DFT results

Task: estimate the r2SCAN result for LaAl5 in Cmcm.
Answer: calculated density 3.71 g/cm³, E$_{compound}$ − E$_{competing}$ phases 41 meV atom⁻¹, cohesive energy (E$_{coh}$) 3.93 eV/atom and DOS at E$_{F}$ 0.43 per eV per atom

Task: estimate the r2SCAN result for Bi$_{5}$InLa$_{8}$ in I$\bar{4}$, No. 82.
Answer: calculated density 7.75 g/cm³, E$_{compound}$ − E$_{competing}$ phases 26 meV atom⁻¹, cohesive energy (E$_{coh}$) 4.26 eV/atom and DOS at E$_{F}$ 0.74 per eV per atom

Task: estimate the r2SCAN+rVV10 result for UO2(C3H12N2)(SO4)2·H2O in P2/c.
Answer: calculated density 3.02 g/cm³, E$_{compound}$ − E$_{competing}$ phases 73 meV atom⁻¹ and cohesive energy (E$_{coh}$) 4.41 eV/atom

Task: estimate the r2SCAN+rVV10 result for La2AlGe2 in Immm.
Answer: calculated density 6.15 g/cm³, E$_{compound}$ − E$_{competing}$ phases 71 meV atom⁻¹, cohesive energy (E$_{coh}$) 4.87 eV/atom and DOS at E$_{F}$ 0.40 per eV per atom

Task: estimate the r2SCAN result for Al$_{2}$ZnPt$_{5}$ in Pbam, No. 55.
Answer: calculated density 15.72 g/cm³, E$_{compound}$ − E$_{competing}$ phases 12 meV atom⁻¹, cohesive energy (E$_{coh}$) 5.44 eV/atom and DOS at E$_{F}$ 0.20 per eV per atom

Task: estimate the r2SCAN result for Ta$_{15}$PdAg$_{16}$O$_{48}$ in R$\bar{3}$, No. 148.
Answer: calculated density 9.17 g/cm³, E$_{compound}$ − E$_{competing}$ phases 22 meV atom⁻¹, cohesive energy (E$_{coh}$) 5.92 eV/atom and DOS at E$_{F}$ 0.31 per eV per atom

Q: What does r2SCAN+rVV10 give for Cu3TaTe4 in P-43m?
A: The calculated density is 7.11 g/cm³, the E$_{compound}$ − E$_{competing}$ phases is -72 meV atom⁻¹ and the cohesive energy (E$_{coh}$) is 4.11 eV/atom.

Q: What does r2SCAN+D4 give for GaAl$_{7}$C$_{32}$N$_{16}$H$_{32}$Br$_{24}$ in C2, No. 5?
A: The calculated density is 2.71 g/cm³ and the E$_{compound}$ − E$_{competing}$ phases is 202 meV atom⁻¹.

Task: estimate the r2SCAN+rVV10 result for Al$_{2}$Ca$_{5}$Sb$_{6}$ in Pbam, No. 55.
Answer: calculated density 4.35 g/cm³, E$_{compound}$ − E$_{competing}$ phases -20 meV atom⁻¹ and cohesive energy (E$_{coh}$) 3.66 eV/atom
Experimentally, Al2Ca5Sb6 (Pbam) has a density of 4.31 g/cm³ (theoretical density from unit cell).

Task: estimate the r2SCAN+rVV10 result for GaAs in I4/mmm.
Answer: calculated density 6.12 g/cm³, E$_{compound}$ − E$_{competing}$ phases 440 meV atom⁻¹, cohesive energy (E$_{coh}$) 3.05 eV/atom and DOS at E$_{F}$ 0.38 per eV per atom
In the lab, GaAs (ZnS type, F-43m) shows a cohesive energy of 146 kcal/mol (atomization enthalpy at 298 K, thermochemical cycle). In the lab, GaAs (cubic, F-43m) shows a density of 5.3 g/cm³ (single crystal).

Q: What does r2SCAN give for Al$_{2}$Ti$_{5}$C$_{3}$ in R$\bar{3}$m, No. 166?
A: The calculated density is 4.16 g/cm³, the E$_{compound}$ − E$_{competing}$ phases is 0 meV atom⁻¹, the cohesive energy (E$_{coh}$) is 6.18 eV/atom and the DOS at E$_{F}$ is 0.31 per eV per atom.

Task: estimate the r2SCAN+rVV10 result for Mg3Hg12WSe16 in I-43m.
Answer: calculated density 7.14 g/cm³, E$_{compound}$ − E$_{competing}$ phases 144 meV atom⁻¹, cohesive energy (E$_{coh}$) 2.43 eV/atom and DOS at E$_{F}$ 0.23 per eV per atom

Q: What does r2SCAN give for Nb$_{4}$TaBa$_{2}$O$_{9}$ in P4/mmm, No. 123?
A: The calculated density is 7.54 g/cm³, the E$_{compound}$ − E$_{competing}$ phases is -8 meV atom⁻¹, the cohesive energy (E$_{coh}$) is 6.80 eV/atom and the DOS at E$_{F}$ is 0.14 per eV per atom.

Q: What does r2SCAN give for Zr3NbN4 in Pm-3m?
A: The calculated density is 7.49 g/cm³, the E$_{compound}$ − E$_{competing}$ phases is 80 meV atom⁻¹, the cohesive energy (E$_{coh}$) is 7.05 eV/atom and the DOS at E$_{F}$ is 0.39 per eV per atom.

Task: estimate the r2SCAN result for RbC$_{8}$ in Fddd, No. 70.
Answer: calculated density 2.51 g/cm³, E$_{compound}$ − E$_{competing}$ phases -22 meV atom⁻¹, cohesive energy (E$_{coh}$) 6.91 eV/atom and DOS at E$_{F}$ 0.19 per eV per atom

Task: estimate the r2SCAN+rVV10 result for Nb$_{2}$HfC$_{2}$ in R$\bar{3}$m, No. 166.
Answer: calculated density 9.64 g/cm³, E$_{compound}$ − E$_{competing}$ phases 7 meV atom⁻¹, cohesive energy (E$_{coh}$) 7.94 eV/atom and DOS at E$_{F}$ 0.22 per eV per atom

Task: estimate the r2SCAN+rVV10 result for Pt$_{2}$AgSe$_{4}$ in Fd$\bar{3}$m, No. 227.
Answer: calculated density 8.80 g/cm³, E$_{compound}$ − E$_{competing}$ phases 71 meV atom⁻¹, cohesive energy (E$_{coh}$) 4.05 eV/atom and DOS at E$_{F}$ 0.63 per eV per atom

Q: What does r2SCAN give for HfSc$_{16}$Bi$_{15}$S$_{48}$ in R3, No. 146?
A: The calculated density is 4.86 g/cm³ and the cohesive energy (E$_{coh}$) is 4.39 eV/atom.

Q: What does PBEsol give for NiNbGe in Pnma, No. 62?
A: The calculated density is 8.91 g/cm³, the E$_{compound}$ − E$_{competing}$ phases is -101 meV atom⁻¹ and the DOS at E$_{F}$ is 0.59 per eV per atom.

Q: What does r2SCAN give for AuMgYb in Pnma, No. 62?
A: The calculated density is 9.60 g/cm³, the E$_{compound}$ − E$_{competing}$ phases is -75 meV atom⁻¹, the cohesive energy (E$_{coh}$) is 3.12 eV/atom and the DOS at E$_{F}$ is 0.74 per eV per atom.

Q: What does r2SCAN give for HfRa$_{4}$O$_{6}$ in R$\bar{3}$c, No. 167?
A: The calculated density is 8.98 g/cm³, the E$_{compound}$ − E$_{competing}$ phases is 61 meV atom⁻¹ and the cohesive energy (E$_{coh}$) is 5.62 eV/atom.

Q: What does r2SCAN+rVV10 give for BaCaSb3 in Pnna?
A: The calculated density is 5.50 g/cm³, the E$_{compound}$ − E$_{competing}$ phases is 46 meV atom⁻¹, the cohesive energy (E$_{coh}$) is 3.50 eV/atom and the DOS at E$_{F}$ is 0.27 per eV per atom.

Q: What does r2SCAN give for IrFe$_{8}$ in R$\bar{3}$, No. 148?
A: The calculated density is 9.71 g/cm³, the E$_{compound}$ − E$_{competing}$ phases is 2 meV atom⁻¹, the cohesive energy (E$_{coh}$) is 5.02 eV/atom and the DOS at E$_{F}$ is 0.64 per eV per atom.

Q: What does r2SCAN+U give for Li$_{12}$Fe$_{4}$NbO$_{32}$H$_{4}$P$_{7}$ in P1, No. 1?
A: The calculated density is 3.21 g/cm³ and the E$_{compound}$ − E$_{competing}$ phases is 61 meV atom⁻¹.

Task: estimate the r2SCAN result for monazite-type CrSrO$_{4}$.
Answer: calculated density 3.94 g/cm³, E$_{compound}$ − E$_{competing}$ phases -164 meV atom⁻¹ and cohesive energy (E$_{coh}$) 5.33 eV/atom
As measured, it has a density of 3.895 g/cm³ (monoclinic, 288 K).

Task: estimate the r2SCAN result for PbAgTlAs$_{2}$S$_{5}$ in P$\bar{1}$, No. 2.
Answer: calculated density 5.55 g/cm³, E$_{compound}$ − E$_{competing}$ phases -7 meV atom⁻¹ and cohesive energy (E$_{coh}$) 3.16 eV/atom
When PbAgTlAs2S5 (P-1) is measured, the density is 5.81 g/cm³ (hatchite).

Q: What does r2SCAN+rVV10 give for Cu2CdSnTe4 in I-42m?
A: The calculated density is 6.07 g/cm³, the E$_{compound}$ − E$_{competing}$ phases is 12 meV atom⁻¹ and the cohesive energy (E$_{coh}$) is 3.13 eV/atom.
In experiments on it, the density is 6.127 g/cm³ (stannite, 300 K, X-ray).

Q: What does PBEsol give for SrCa3Ni4(SO4)8 in C2?
A: The calculated density is 3.46 g/cm³ and the E$_{compound}$ − E$_{competing}$ phases is 14 meV atom⁻¹.

Q: What does r2SCAN give for SrRu2P2 in I4/mmm?
A: The calculated density is 6.36 g/cm³, the E$_{compound}$ − E$_{competing}$ phases is -222 meV atom⁻¹, the cohesive energy (E$_{coh}$) is 5.28 eV/atom and the DOS at E$_{F}$ is 0.31 per eV per atom.

Q: What does r2SCAN give for In$_{3}$Ca$_{8}$ in P$\bar{1}$, No. 2?
A: The calculated density is 3.01 g/cm³, the cohesive energy (E$_{coh}$) is 2.60 eV/atom and the DOS at E$_{F}$ is 0.32 per eV per atom.

Task: estimate the r2SCAN+rVV10 result for PmAgBi2 in P4/nmm.
Answer: calculated density 10.42 g/cm³, E$_{compound}$ − E$_{competing}$ phases -16 meV atom⁻¹ and DOS at E$_{F}$ 0.36 per eV per atom

Q: What does r2SCAN give for ZrN in P63/mmc?
A: The calculated density is 7.12 g/cm³, the E$_{compound}$ − E$_{competing}$ phases is 141 meV atom⁻¹, the cohesive energy (E$_{coh}$) is 7.05 eV/atom and the DOS at E$_{F}$ is 0.20 per eV per atom.
Experiment gives ZrN (cubic, Fm-3m) a cohesive energy of 7.51 eV per atom (atomization energy from thermochemical data at 298 K). Experiment gives ZrN (fcc, Fm-3m) a density of 7.09 g/cm³.